Q: What does r²SCAN+rVV10 give for a 6-atom Ni cluster on Si(111), with one CH3 on each top Si atom (lowest flat-lying form) (remark: may include a change of the surface itself; an atom lies within the surface; the flat form isn't level)?
A: The shortest intracluster Ni–Ni distance is 2.54 Å, the shortest interatomic distance to H in the surface is 1.72 Å, the sum of the Bader charges of the cluster atoms is -1.88 e, the sum of the Hirshfeld spin moments of the cluster atoms is 0.0 μ_B and the adhesion energy relative to the free cluster frozen in its supported geometry (positive = bound) is 14.75 eV.

Q: What does r²SCAN+rVV10 give for a 4-atom nickel nucleus on the clean α-Al2O3(0001) surface (most stable of the structures adsorbed flat) (remark: the flat form isn't level)?
A: The shortest intracluster Ni–Ni distance is 2.23 Å, the shortest interatomic distance to O in the surface is 1.97 Å, the sum of the Bader charges of the cluster atoms is -0.04 e, the sum of the Hirshfeld spin moments of the cluster atoms is 3.9 μ_B and the adhesion energy relative to the free cluster frozen in its supported geometry (positive = bound) is 5.08 eV.

Task: estimate the r²SCAN+rVV10 result for a 6-atom Ni cluster on TiN(111) terminated by a complete O layer at the positions of the next N layer (most stable of the structures adsorbed flat) (remark: an idealized termination).
Answer: shortest intracluster Ni–Ni distance 2.27 Å, shortest interatomic distance to O in the surface 1.88 Å, sum of the Bader charges of the cluster atoms 2.00 e, sum of the Hirshfeld spin moments of the cluster atoms 7.0 μ_B and adhesion energy relative to the free cluster frozen in its supported geometry (positive = bound) 6.23 eV

Task: estimate the r²SCAN+rVV10 result for a 6-atom Ni cluster on Ta(110) (lowest flat-lying form).
Answer: shortest intracluster Ni–Ni distance 2.55 Å, shortest interatomic distance to Ta in the surface 2.37 Å, sum of the Bader charges of the cluster atoms -3.21 e, sum of the Hirshfeld spin moments of the cluster atoms 0.0 μ_B and adhesion energy relative to the free cluster frozen in its supported geometry (positive = bound) 20.23 eV

Q: What does r²SCAN+rVV10 give for 4-atom Ni cluster on α-SiO2(101) (cristobalite) with a surface F density of 4.9 nm⁻² (lowest in energy among the heaped or upright isomers)?
A: The shortest intracluster Ni–Ni distance is 2.22 Å, the shortest interatomic distance to O in the surface is 1.91 Å, the sum of the Bader charges of the cluster atoms is 0.66 e, the sum of the Hirshfeld spin moments of the cluster atoms is 2.1 μ_B and the adhesion energy relative to the free cluster frozen in its supported geometry (positive = bound) is 1.62 eV.

Task: estimate the RPBE result for a 4-atom Ni cluster on Co(0001) (lowest heaped or upright form).
Answer: shortest intracluster Ni–Ni distance 2.35 Å, shortest interatomic distance to Co in the surface 2.40 Å, sum of the Bader charges of the cluster atoms -0.04 e, sum of the Hirshfeld spin moments of the cluster atoms 3.5 μ_B and adhesion energy relative to the free cluster frozen in its supported geometry (positive = bound) 6.41 eV

Q: What does r²SCAN+rVV10 give for a 6-atom Ni cluster on bare ZrN(100) (lowest flat-lying form) (remark: the flat form isn't level)?
A: The shortest intracluster Ni–Ni distance is 2.30 Å, the shortest interatomic distance to N in the surface is 1.86 Å, the sum of the Bader charges of the cluster atoms is -1.57 e, the sum of the Hirshfeld spin moments of the cluster atoms is 2.8 μ_B and the adhesion energy relative to the free cluster frozen in its supported geometry (positive = bound) is 11.49 eV.

Q: What does PBEsol give for Ni_5 adsorbed on pristine β-Mo2N(001) (most stable of the structures adsorbed flat) (remark: the flat form isn't level)?
A: The shortest intracluster Ni–Ni distance is 2.30 Å, the shortest interatomic distance to N in the surface is 1.81 Å, the sum of the Bader charges of the cluster atoms is -1.22 e, the sum of the Hirshfeld spin moments of the cluster atoms is 0.0 μ_B and the adhesion energy relative to the free cluster frozen in its supported geometry (positive = bound) is 14.64 eV.